Simulation summary

RPBE at r2SCAN's lattice run on alpha-Al2O3 (R-3c), C on Al's site next to Zn on Al's site, charge +1, C1 symmetry finished: mean separation of the defect's carbon atom from 3 neighbouring oxygen atoms = 1.304 Å